AMSET without the carriers' screening of phonons (r2SCAN's bands fitted to HSE06's, with spin-orbit coupling) predicts that Cd$_{2}$SeS (space group P3m1) has a share of polar phonons in the pure crystal's scattering of electrons at 300 K of 93 %, a ratio of the best axis's peak power factor with electrons at 300 K by AMSET to the worst axis's at that doping of 1.1, a peak power factor with electrons at 300 K by AMSET along the best axis of 2.5 μW/(cm K²), a conductivity with 10¹⁹ electrons per cm³ at 300 K by AMSET of 256 S/cm and a mobility with 10¹⁹ electrons per cm³ at 300 K by AMSET of 160 cm²/(V s).
AMSET without the carriers' screening of phonons (r2SCAN's bands fitted to HSE06's, with spin-orbit coupling) predicts that Cu$_{2}$ZnSiTe$_{4}$ (space group I$\bar{4}$) has a share of polar phonons in the pure crystal's scattering of electrons at 300 K of 85 %, a ratio of the best axis's peak power factor with electrons at 300 K by AMSET to the worst axis's at that doping of 1.4, a peak power factor with electrons at 300 K by AMSET along the best axis of 15.7 μW/(cm K²), a conductivity with 10¹⁹ electrons per cm³ at 300 K by AMSET of 321 S/cm and a mobility with 10¹⁹ electrons per cm³ at 300 K by AMSET of 201 cm²/(V s).
AMSET (r2SCAN's bands fitted to HSE06's, with spin-orbit coupling) predicts that Cd$_{3}$BeTe$_{4}$ (space group P$\bar{4}$3m) has a share of polar phonons in the pure crystal's scattering of electrons at 300 K of 97 %, a ratio of the best axis's peak power factor with electrons at 300 K by AMSET to the worst axis's at that doping of 1.0, a peak power factor with electrons at 300 K by AMSET along the best axis of 7.0 μW/(cm K²), a conductivity with 10¹⁹ electrons per cm³ at 300 K by AMSET of 694 S/cm and a mobility with 10¹⁹ electrons per cm³ at 300 K by AMSET of 433 cm²/(V s).
AMSET without the carriers' screening of phonons (r2SCAN's bands fitted to HSE06's, with spin-orbit coupling) predicts that In$_{4}$SnTe$_{7}$ (space group Pmn2$_{1}$) has a share of polar phonons in the pure crystal's scattering of electrons at 300 K of 94 %, a ratio of the best axis's peak power factor with electrons at 300 K by AMSET to the worst axis's at that doping of 4.1, a peak power factor with electrons at 300 K by AMSET along the best axis of 6.6 μW/(cm K²), a conductivity with 10¹⁹ electrons per cm³ at 300 K by AMSET of 73 S/cm and a mobility with 10¹⁹ electrons per cm³ at 300 K by AMSET of 46 cm²/(V s).